First-principles data

According to r2SCAN, the (110) surface of Ta2S3 (P21/m) (5.7 Å film) has an E_vac − E_VBM of 4.6 eV.